Simulation summary

Ti6Ga2BC [No. 225] by PET-MAD-S 1.6 (machine-learned potential) => energy of formation -0.60 eV/atom
NaAgYInI6 [No. 146] by SCAN+rVV10 => energy of formation -1.24 eV/atom